Simulation summary

| Crystal | Symmetry | measured | Theory | Result |
|---|---|---|---|---|
| La3Lu | Pm-3m | - | r2SCAN meta-GGA | E_form 0.03 eV per atom |
| Li6B3Sb | C2/m | - | r2SCAN meta-GGA | current spin polarization P (majority minus minority) 0.0 % |
| RuIrB4 | Pmm2 | - | r2SCAN meta-GGA | logarithmic average phonon frequency ω_log in r2SCAN 7.3 meV; clean-limit London penetration depth (r2SCAN) 91 nm; r2SCAN superconducting coherence length in the clean limit 4 nm; superconducting gap variation over the Fermi surface (r2SCAN) 24 %; electron–phonon coupling constant times mean square phonon energy in r2SCAN 1782 meV² |
| BaHf2S4 | P2/m | - | r2SCAN+rVV10 | largest principal plasma frequency 4.54 eV; ħω_p,max − ħω_p,min 3.07 eV |
| RaGaSiH | P63mc | - | HSE06 hybrid DFT | calculated lowest direct bandgap 0.79 eV |
| Sr3(AsO4)2 | R-3m | - | r2SCAN meta-GGA | net magnetic moment μ 0.00 μB per atom |
| PdAl | P2_13 | PdAl (phase not stated): formation enthalpy = -180 kJ/mol | r2SCAN+rVV10 | E_form -0.92 eV per atom |
| TlGaO2 | Ima2 | - | HSE06 hybrid DFT | calculated lowest direct bandgap 3.39 eV; calculated fundamental gap including spin–orbit effects 3.06 eV |